Simulation summary

We ran DFT (r2SCAN) on diffusion of the pair of substitutional S and a vacancy on Al sites along the coincidence interface of Al3Sc(111) with N-terminated WC-type TaN(0001) (matched at 1:4 surface cells, rotated by 0°, TaN strained by -1.6% and -1.6%) (remark: this method missed its lab check; an idealized interface) and found that its point-defect segregation energy from bulk Al3Sc (negative if exothermic) is -1.12 eV.
When diffusion of the pair of substitutional Ru and a vacancy on Al sites along the Σ5 (310)[001] symmetric tilt grain boundary in L12 Al3Sc is calculated with RPBE (remark: not checked against measurements), the point-defect segregation energy from bulk Al3Sc (negative if exothermic) is -2.31 eV.
When diffusion of the pair of substitutional S and a vacancy on Al sites along the coincidence interface of Al3Sc(111) with N-terminated TiN(111) (1:4 coincidence cell, rotation angle 0°, TiN strained by -3.4% and -3.4%) is calculated with DFT (r2SCAN) (remark: this method missed its lab check; an idealized interface), the point-defect segregation energy from bulk Al3Sc (negative if exothermic) is -0.80 eV.